ωB97M-V//ωB97X-D3(BJ) gives the gas-phase dissociative electron attachment e⁻ + SiF3(NEt2) → SiF3⁻ + NEt2 (remark: not checked against measurements) a thermochemical threshold energy at 0 K of 2.02 eV.
transition-state theory on rev-vdW-DF2//r²SCAN+rVV10 gives the reaction CH3* + H* → CH4(g) (recombinative desorption) at the two atoms of one dimer (Ge-CH3 and Ge-H) on otherwise clean Ge(001)-2×1 (2.56 nm² cell) (remark: r2SCAN+rVV10 missed its lab check on barriers) a log10 of the rate constant of crossing the barrier in s⁻¹ (300 °C) of -5.5, a log10 of the rate constant of crossing the barrier in s⁻¹ (400 °C) of -2.6 and a log10 of the rate constant of crossing the barrier in s⁻¹ (500 °C) of -0.5.
PBEsol ΔSCF on r²SCAN geometries predicts that P on O's site in InGaZnO4 (P2/m) (Ga and Zn ordered in rows, charge +1, on the O site with 2 Ga at 1.90 Å and 2 Zn at 1.99 to 2.34 Å, atom: O with 1 P at 1.71 Å and 1 In at 2.13 Å, 1.7 Å from the defect) (remark: such values missed their lab check) has a core-level O 1s binding-energy shift (relative to the same site in the perfect crystal) of 1.18 eV and a core-level O 1s binding-energy shift (relative to the mean over O's sites in the perfect crystal) of 0.94 eV.
r²SCAN+rVV10 predicts that a 2-atom Cu cluster on 4H-SiC(0001), with one H on each top Si atom (remark: this method missed its lab check; reactions weren't searched for, so a lower one may exist) has an energy of a form that breaks surface bonds, relative to the lowest intact form of -1.25 eV.
rev-vdW-DF2 gives an ordered monolayer of the amine C6H7N (R-NH2 → RNH2*, R = phenyl) on bare α-Al2O3(0001) slab (2.56 molecules per nm², 1 per cell) a mean number of bonds to the surface of 1 per molecule and a bond length from the molecule's N to the surface's Al of 2.01 Å.
DFT (PBEsol) gives a symmetric Σ9 (221)[1-10] tilt boundary with S-for-Al substitution in NiAl (CsCl prototype) (1.35 solute atoms per nm²) (remark: not checked against measurements; a lower structure may exist) a segregation energy from the same sort of site in bulk NiAl (negative if bound) (most stable site) of -1.45 eV.
ωB97X-D3(BJ) gives the gas-phase reaction WCl5 + Si(OH)(OSiH3)3 → W(OH)Cl4 + SiCl(OSiH3)3 (second reactant: a molecular model of a lone silanol; surface modeled: silica) a reaction entropy at 298 K and 1 bar of 16.5 J/(mol K) and a zero-point contribution to the reaction enthalpy of -1.2 kJ/mol.
transition-state theory with Eckart tunneling on PBE0-D3(BJ)//ωB97X-D3(BJ) gives the addition WOCl4(g) + NH3(g) → W(NH2)(OH)Cl4(g) (remark: not checked against measurements; may be far slower at low pressure) a log10 of the rate constant in cm³ molecule⁻¹ s⁻¹ (100 °C, high-pressure limit) of -29.6, a log10 of the rate constant in cm³ molecule⁻¹ s⁻¹ (200 °C, high-pressure limit) of -26.1, a log10 of the rate constant in cm³ molecule⁻¹ s⁻¹ (300 °C, high-pressure limit) of -23.9 and a log10 of the rate constant in cm³ molecule⁻¹ s⁻¹ (400 °C, high-pressure limit) of -22.2.
DFT (LDA) predicts that Y-substituted wurtzite AlN (33.3% cation-site substitution) ((0001) film at +1% biaxial strain, one quasi-random Al32Y16N48 cell) (remark: the same calculation in r2SCAN+rVV10 missed its lab check) has an optical permittivity perpendicular to c of 5.63 and an optical permittivity along c of 5.72.
DFT (r2SCAN) gives O_i in the Ru(0001)-electrode/amorphous SiO2/Ru(0001)-electrode stack with 1.1 nm⁻² of excess O (1.1 Å from the electrode's outer plane at interface 2, 10.5×10¹³ per cm²) (remark: one site in one model) a number of Bader electrons that the electrode gains from the defect of -0.86, a length of the O atom's shortest bond, to Ru of 1.97 Å and a Bader charge of the O atom of -0.91 e.
DFT (r2SCAN) predicts that Al dissolved interstitially in a-SiCN:H with 39% H (Fermi level at mid-gap) (remark: not checked against measurements; the glass is a bond-switching model) has a most stable charge state of 1 e.
r²SCAN+rVV10 gives Mg_3 cluster on Si(111):H with each top-layer Si atom bonded to one H (lowest flat-lying form) a shortest Mg-Mg distance within the cluster of 3.09 Å, a shortest distance to a surface H atom of 2.54 Å, a net Bader charge on the cluster of 0.48 e, a net Hirshfeld spin moment on the cluster of 0.0 μB and an adhesion energy against the free cluster frozen in this shape (positive if bound) of 0.57 eV.
DFT (LDA) predicts that a (001) superlattice of anatase TiO2 and HfO2 (3 and 1 cation planes in turn, stress-free, space group P-421m, the ideal anatase cell's axes a ≤ b) (remark: not checked against measurements) has a lattice constant a of 3.795 Å, a lattice constant b of 3.795 Å, a lattice constant c of 9.730 Å and a volume per formula unit of 35.03 Å³.
a collision-limit estimate on ωB97M(2)//PBE0-D3(BJ) gives the gas-phase reaction In(hfac)3 → In(hfac)2 + hfac (hfac: hexafluoroacetylacetonato) (remark: not checked against measurements) a log10 of an upper bound on the high-pressure rate constant in s⁻¹ (200 °C) of -21.5, a log10 of an upper bound on the high-pressure rate constant in s⁻¹ (300 °C) of -13.9 and a log10 of an upper bound on the high-pressure rate constant in s⁻¹ (400 °C) of -8.5.
collision theory for hard spheres 5 Å across gives the gas-phase ligand-exchange reaction In(CH3)3 + AlH3 → InH(CH3)2 + AlH2(CH3) (remark: not checked against measurements; no saddle was found, and the real rate may be far lower) a log10 of an upper bound on the rate constant in cm³ molecule⁻¹ s⁻¹ (100 °C, high-pressure limit) of -9.4, a log10 of an upper bound on the rate constant in cm³ molecule⁻¹ s⁻¹ (200 °C, high-pressure limit) of -9.3, a log10 of an upper bound on the rate constant in cm³ molecule⁻¹ s⁻¹ (300 °C, high-pressure limit) of -9.3 and a log10 of an upper bound on the rate constant in cm³ molecule⁻¹ s⁻¹ (400 °C, high-pressure limit) of -9.2.
HSE06-D3(BJ)//r²SCAN+rVV10 gives the reaction O-H* + MoCl5 → O-MoCl4* + HCl on methylated amorphous SiO2 as a model for SiOCH, with 2.8 Si–CH3 nm⁻² and 1.4 OH nm⁻² (1.45 nm² cell) (remark: r2SCAN+rVV10 missed its lab check on barriers; one patch of a glass that a learned potential made; the slab may have a lower form) an activation barrier (from the adsorbed state) of 0.65 eV and a transition-state energy (relative to the separated reactants) of -0.22 eV.
r²SCAN+rVV10 predicts that the reaction nPrCOOH → C4H7O2* + H* (by C-H scission; nPrCOOH = butanoic acid) on bare Ru(0001) surface (1.01 nm² cell) has a C-H distance at the transition state (a bond that the reaction breaks) of 1.44 Å, a lower bound on the transition state's imaginary frequency of 782 cm-1 and a zero-point correction to the transition-state energy (relative to the separated reactants) of -0.20 eV.
HSE06 ΔSCF predicts that a Si atom (bonded to 4 C at 1.78 to 1.93 Å; 1.8 Å from the defect's centre; 1.3 Å into the 4H-SiC from the interface at the C face (000-1) of 4H-SiC) at a C dangling bond (backed by three Si) (charge -1; 0.8 Å into the 4H-SiC from the interface at the C face (000-1) of 4H-SiC) in a stack of SiO2 on the polar faces of 4H-SiC (model 3) (remark: atoms' shifts narrowly missed their lab check; one small model of the interface; the frozen core made Si's shifts 12% too large in test molecules) has a core-level Si 2p binding-energy shift (relative to the mean line inside the 4H-SiC without the defect) of -1.18 eV.
LC-ωPBE-D3(BJ)/SMD//B3LYP-D4 gives OH⁻-induced splitting of the Nb–N bond in the oxidized niobium nitride surface model NbO(OH)2-NHNbO(OH)2 under aqueous conditions (3 further explicit waters, etchant at 1 mol/L, hydrolysis) (remark: this method missed its lab check; the metal has fewer neighbors than in many solids, so may react far more easily than its film; the metal may hold too few waters; ωB97M-V's barriers on metals are below measured ones; forms with a further bridge, which can be much lower, were left out) a Gibbs energy barrier at 25 °C (largest rise from the reactants or any minimum reached first) of 56.8 kJ/mol and a log10 of the Eyring rate per bond in s⁻¹ (25 °C, 1 mol/L of etchant) of 2.8.
PBE0-D3(BJ)//ωB97X-D3(BJ) predicts that the gas-phase dissociation (SiH3)2O → SiH3 + SiH3O (remark: not checked against measurements) has a bond dissociation energy at 0 K of 5.21 eV.
r²SCAN+rVV10 gives an M-phase (P21/c) HfO2 (111) film with 8 layers of metal ions and vacuum on both sides (with 4 × (O replaced by 2 F) on each face per 49 Å² cell) (remark: not checked against measurements; the k-mesh can miss a band edge) an electron affinity (from the bulk band edge, mean of both faces) of 5.40 eV.
rev-vdW-DF2 gives Ni/Si-terminated NiSi(111) with adsorbed CH3NHCH2CH a shortest bond from adsorbate C to surface Si of 1.94 Å, a shortest bond from adsorbate N to surface Si of 1.96 Å, a C-C bond length within the adsorbate of 1.53 Å and a longest C-N bond length within the adsorbate of 1.51 Å.
ωB97M-V//ωB97X-D3(BJ) predicts that the gas-phase unimolecular decomposition of the Y(OH)3 cation to the Y(OH)2 cation and neutral OH (remark: not checked against measurements) has a dissociation energy at 0 K of 1.23 eV.
scalar-relativistic Hartree-Fock gives a pair of neutral Ti and Ba atoms in vacuum (lowest electronic state found, relative to the separate atoms) (remark: not checked against measurements) an interaction energy (1.3 Å apart) of 59.31 eV, an interaction energy (1.4 Å apart) of 41.87 eV, an interaction energy (1.5 Å apart) of 29.84 eV, an interaction energy (1.6 Å apart) of 21.48 eV, an interaction energy (1.8 Å apart) of 11.27 eV and an interaction energy (2 Å apart) of 6.221 eV.
DFT (r2SCAN) predicts that a Ga atom (with a share of the trapped electrons; neighbours O at 1.88, 1.93 and 1.97 Å; nearest metal Zn at 2.97 Å; 1.75 Å from the defect) at an O vacancy (charge 0; the missing O was bonded to 1 In, 1 Ga and 1 Zn; nearest metals Ga at 1.7 Å, In at 1.8 Å, Zn at 2.5 Å, Zn at 3.3 Å and Zn at 3.5 Å) in amorphous In-Ga-Zn-O (In:Ga:Zn = 1:3:6) (remark: a learned potential made the glass) has a gain of s electrons in the atom's sphere (relative to the same atom without the defect) of 0.10.
ωB97X-D3(BJ) gives gaseous TaHF2 (name: difluorohydridotantalum) (remark: a ground state's spin is unsure) a zero-point energy of 0.258 eV.
r²SCAN+rVV10 gives La-doped layered hexagonal GaN (25% of cation sites, layers held flat) (stress-free, one quasi-random Ga36La12N48 cell) a mean Bader charge of Ga of 1.60 e, a mean Bader charge of La of 1.86 e and a mean Bader charge of N of -1.67 e.
DFT (r2SCAN) predicts that an In atom (bonded to 4 O; to 5 O without the defect; 2.88 Å from the defect) at an O vacancy holding two H (charge +2; as one H on metal and a hydroxyl; the missing O was bonded to 3 In and 1 Zn; nearest metals Zn at 1.9 Å, In at 2.0 Å, In at 2.3 Å, In at 2.9 Å and Zn at 3.7 Å) in amorphous In-Ga-Zn-O (In:Ga:Zn = 1:1:2) (remark: such values missed their lab check, which had only other elements; a learned potential made the glass) has a quadrupole coupling C_Q of ¹¹⁵In of -382 MHz and a field-gradient asymmetry η of 0.53.
r²SCAN + Boltzmann transport predicts that NiAl3 (Pnma, #62) (remark: this method missed its lab check) has a phonon-limited resistivity at 373 K (along a) of 18.8 μΩ cm, a phonon-limited resistivity at 373 K (along b) of 15.8 μΩ cm, a phonon-limited resistivity at 373 K (along c) of 19.2 μΩ cm and a phonon-limited resistivity at 373 K (averaged over directions) of 17.8 μΩ cm.
a mean-field microkinetic model on r²SCAN+rVV10//rev-vdW-DF2 (worse than guessing on published processes) predicts that thermal ALD of Ir on Ir(111) from IrCl3, then HCOOH (doses: 10 Pa for 2 s then 100 Pa for 10 s, with 5 s purges) (remark: this model missed its lab check; self-limited growth) has a net Ir growth per cycle (200 °C) of 3.8 atoms/nm².
r²SCAN+rVV10 gives a (100) superlattice of rutile TiO2 and SnO2 (1 and 1 cation planes in turn, stress-free, space group Cmm2, the ideal rutile cell's axes) (remark: this method missed its lab check; the cell is polar, so this may be a frozen ferroelectric's response; undoped rutile TiO2 comes out much too soft) a soft-mode frequency along a of 247 cm-1, a soft-mode frequency along b of 247 cm-1, a soft-mode frequency along c of 124 cm-1, a soft-mode share of the ionic permittivity along a of 0.31, a soft-mode share of the ionic permittivity along b of 0.31 and a soft-mode share of the ionic permittivity along c of 0.63.
RPBE//rev-vdW-DF2 predicts that the reaction IrCp(CO)2* → Ir(CO)2* + (Cp)* on Si-terminated IrSi(011) (axes b < a < c) (remark: this method puts whole depositions too far uphill) has a reaction energy (each species adsorbed separately) of -1.27 eV.